Crystal; Space group; Theory; V/N [Å³ per atom]
AlGa2In3N6; P3m1, No. 156; PET-OMat-S (machine-learned potential); 13.7